{"formula": "amorphous InGaZnO4 of low density (5.53 g/cm³)", "case": "O atom (bonded to 1 Ga and 2 Zn; 3.47 Å from the defect) at interstitial H (charge +1; as a hydroxyl; nearest metals In at 2.5 Å, Zn at 2.6 Å, Zn at 2.8 Å, Ga at 2.9 Å and Zn at 3.2 Å)", "xc": "r2SCAN", "remark": "such values missed their lab check; a learned potential made the glass", "C_Q(¹⁷O) [MHz]": 4.61, "asymmetry η_Q of the quadrupole coupling tensor": 0.48}